Computed values

crystal  method  remark  exchange rate per path with a surface atom at 25 °C [s⁻¹]  exchange rate per path with a surface atom at 100 °C [s⁻¹]  exchange rate per path with a surface atom at 250 °C [s⁻¹]  exchange rate per path with a surface atom at 400 °C [s⁻¹]
a single Ni adatom on Cu(110) under 1.5% of biaxial tension  transition-state theory on RPBE with r2SCAN+rVV10's prefactor  not checked against measurements; the adatom is metastable, as it's lower once it enters or rearranges the surface; the prefactor is assumed, and may be tenfold off  1.2e+07  1.4e+08  2.4e+09  1.2e+10
single adsorbed cobalt atom on a pseudomorphic cobalt double layer supported on Rh(111)  transition-state theory on PBEsol  not checked against measurements; a lower route may have been missed; it's partly embedded in the top layer; the added element's arrangement is assumed; the prefactor is assumed, and may be tenfold off  160000  5.4e+06  3e+08  2.8e+09
single Mg atom adsorbed on Al(100)  transition-state theory on PBEsol with r2SCAN+rVV10's prefactor  the same calculation in r2SCAN+rVV10 missed its lab check on barriers; the prefactor is assumed, and may be tenfold off  1e+07  1.6e+08  3.5e+09  2e+10
individual tungsten atom adsorbed on the (111) surface of gold under an equibiaxial compressive strain of 1.5%  transition-state theory on PBEsol with r2SCAN+rVV10's prefactor  not checked against measurements; the adatom is metastable, as it's lower once it enters or rearranges the surface; the prefactor is assumed, and may be tenfold off  3.3e+07  2.9e+08  3.5e+09  1.4e+10
single Rh atom adsorbed on Mo(211)  transition-state theory on RPBE with r2SCAN+rVV10's prefactor  the same calculation in r2SCAN+rVV10 missed its lab check on barriers; the prefactor is assumed, and may be tenfold off  3.1e-12  1.9e-07  0.054  57
single Ga atom adsorbed on Ir(100)  transition-state theory on RPBE with r2SCAN+rVV10's prefactor  the same calculation in r2SCAN+rVV10 missed its lab check on barriers; the prefactor is assumed, and may be tenfold off  3.7e-10  1.1e-05  1.4  920